DFT results

organosilicate glass (SiCOH) in porous form (methyl:Si = 2:3, cell formula Si27C18O45H54), reaction Si-O + NH3 → Si-NH2 + H-O of one molecule with one Si-O bond, one site picked for a low-lying TS, d(Si–O) = 1.64 Å, ∠Si–O–Si = 128°, attacked Si bound to 3 O + 1 C, leaving O to 2 Si by PBE0-D3(BJ) on r2SCAN+rVV10 geometries (remark: the same calculation in r2SCAN+rVV10 missed its lab check on reaction energies; the glass is a bond-switching model) -> reaction energy (from the free gas and the empty glass, negative if favourable) 0.12 eV
CH2NH* dissociation to CH2N* + H* at the (111) surface of molybdenum by RPBE//rev-vdW-DF2 (remark: not checked against measurements) -> reaction energy (each species adsorbed separately) -0.18 eV
reaction Ru(C2H5)Cp(CO)* → Ru(C2H5)(Cp)* + CO* on Ru(10-11) by rev-vdW-DF2 (remark: this method puts whole depositions too far uphill; a bond is so stretched that an adsorbate may be little more than its pieces) -> reaction energy (each species adsorbed separately) 0.01 eV
reaction CoH* + H* → Co* + H2* on Co/Si-terminated CoSi(100) by rev-vdW-DF2 (remark: this method puts whole depositions too far uphill) -> reaction energy (each species adsorbed separately) 0.21 eV
CH3CCH* → CH2CCH* + H* step on the Si-terminated PtSi(011) slab (axes b < a < c) by optB88-vdW//rev-vdW-DF2 (remark: not checked against measurements) -> reaction energy (each species adsorbed separately) 0.40 eV
the reaction SiN* → N* + Si* on Ru/Si-terminated CsCl-type RuSi(110) by RPBE//rev-vdW-DF2 (remark: not checked against measurements) -> reaction energy (each species adsorbed separately) 0.69 eV
the reaction CHCHC(O)CHCC* → CCHC(O)CHCC* + H* on Rh(211) by r2SCAN+rVV10//rev-vdW-DF2 (remark: not checked against measurements; the slab's lower magnetic state isn't used) -> reaction energy (each species adsorbed separately) -0.20 eV
amorphous HfO2 with 6.7 OH per nm², reaction HfCl4 → HfCl3* + Cl* at a full inhibitor layer of butylamine (bound by BuNH2 + OH* → C4H10N* + H2O; 4.2 per nm²), 1.19 nm² cell by optB88-vdW//r2SCAN+rVV10 (remark: not checked against measurements; one patch of a glass that a learned potential made; other bonds change too) -> reaction energy (from the separated reactants to the adsorbed products) -2.11 eV